First-principles data

Task: estimate the PET-OMat-S (machine-learned potential) result for trigonal Ga2InN3 [#156] (+2% biaxial strain in the (0001) plane, other dimensions held).
Answer: ΔE vs. the undeformed cell 11.11 meV atom⁻¹ and mean in-plane stress (negative in compression) 6.430 GPa